First-principles data

| compound | space group | case | method | result |
|---|---|---|---|---|
| CeFeGe3 | I4mm | -2% uniaxial strain along [001] | rSCAN | strain energy 3.665 meV per atom; uniaxial tensile stress (negative in compression) -2.853 GPa |
| tetragonal HfCu6Ga | P4/mmm | - | HSE03 | density of states within about 0.2 eV of the Fermi energy 0.397 states/eV per atom |
| monoclinic Sc2Se3 | C2/m | - | MACE-MPA-0+D3(BJ) (machine-learned potential) | softest optical mode frequency at q = 0 (negative if unstable) 58.14 cm^-1 |
| tetragonal BSi2P | I-42d | - | r2SCAN | ΔEf -0.2 eV atom⁻¹ |